Simulation summary

Crystal & Space group & System & measured & Functional & Remark & Result \\
\hline
MgCdHg₃S₅ & Imm2 & - & - & r²SCAN+D4 & - & volume 24.9 Å³/atom \\
AlBN2 & R3m & (11-20) surface, 8.5 Å film & - & HSE06@PBE & - & EA 2.17 eV \\
SiC (carborundum) & R3m & phosphorus replacing silicon (PSi), under -1% of biaxial strain in the (111) plane, 1 in 16 & undoped SiC (α (wurtzite), P63mc): band gap 3.3 eV (indirect) & MS2 & - & calculated largest gap near EF 1.553 eV; calculated E_gap (HOMO-LUMO) 0.000 eV \\
CdI2-type hafnium(IV) sulfide & - & 2D form, 5 layers & - & vdW-DF2 & - & EA 5.40 eV \\
Pb₃STe₂ (101̄0) surface & P3̄m1 & 11.7 Å film & - & PBEsol & - & EA 4.22 eV \\
Zn₄Si₃GeN₈ & P1 & neutral zinc vacancy (VZn) (site 1 of 4), 32-atom cell & - & r2SCAN & doubtful & largest atomic spin magnetic moment 0.490 μ_B \\
BiSbTe₃ & R3m & 2D form, 1 layer & - & PBE0@PBE & doubtful & EA 3.77 eV \\
Nb₂O₅ (diniobium pentoxide) & Pmmn & - & Nb2O5 (phase not stated): formation enthalpy -462.96 kcal/mol (298 K) & r²SCAN+D3(BJ) & doubtful: it includes the strain energy of another functional's geometry & enthalpy of formation -2.87 eV per atom \\
Zr (zirconium) & Fm3̄m & (111) slab, 7.7 Å film & Zr (α (hcp), P63/mmc): mean surface energy 1.9 J/m² & PBEsol & - & E_surf 1.70 J m-2 \\
In₂AlGaO₆ & R3 & - & - & r2SCAN & - & volume 10.6 Å³/atom \\
HfSnO₄ (101) surface & I4₁/amd & 9.7 Å film & - & PBE0@PBE & - & calculated minimum direct energy gap 4.370 eV \\
zinc-blende ZnSe & F-43m & (110) surface, 15.9 Å film & surface energy 0.6 J/m² ((110) face, fracture energy, fracture experiments) & LDA & doubtful: it includes the strain energy of another functional's geometry & E_surf 0.52 J m-2 \\
Mo2SSe3 & Pmn21 & sheet, 1 layer & - & rev-vdW-DF2 & - & cleavage energy 0.36 J m-2 \\
Nb₂Br₃Cl₅ & P1 & - & - & PET-MAD-S 1.6+D3(BJ) (machine-learned potential) & - & volume 26.3 Å³/atom \\
CrMnTe₂ (112̄0) surface & P3̄m1 & 4.2 Å film & - & PBE & - & average nearest-neighbor distance 2.735 Å; slab thickness between the outermost nuclei 2.836 Å; smallest interatomic separation 2.728 Å \\
ScCu3In2O6 & C2/m & (010) surface, 4.9 Å film & - & r²SCAN+D3(BJ)-ATM & - & E_surf 1.25 J m-2 \\
PtCu & P4mm & (110) surface, 3.9 Å film & - & PBE & - & WF 5.43 eV \\
TaSiAs & P4/nmm & - & - & rev-vdW-DF2 & - & DOS within ~0.4 eV of EF 0.250 states/eV per atom \\
Hf₂CoAuSn₂ & R3m & nickel replacing cobalt (NiCo), 1 in 4 & - & PBEsol & - & a-axis length 4.391 Å; unit-cell parameter c 21.52 Å; average bond length at the dopant site (8 nearest neighbors) 2.637 Å; change in average atomic volume 0.208 % \\
NbMoS₄ & Cm & bismuth replacing sulfur (BiS) (site 1 of 4), 1 in 24 & - & GFN1-xTB (tight binding) & - & DOS within ~0.4 eV of EF 0.429 states/eV per atom \\
B2PSb & P3m1 & neutral P interstitial, 36-atom cell, from the pure elements & - & PBE & - & formation energy E_f 3.68 eV \\
ScSbSeTe2 & Cm & sheet, 2 layers & - & PBE+D3(BJ) & - & EA 4.61 eV \\
TaMnB₄ & R3m & under +1% of biaxial strain in the (0001) plane & - & PBEsol & - & DOS within ~0.4 eV of EF 0.401 states/eV per atom; spin polarization near EF 16.12 %; largest atomic spin magnetic moment 1.385 μ_B \\
In₂SeS & P3m1 & 2D form, 2 layers & - & r²SCAN+D3(BJ) & - & IP 6.08 eV \\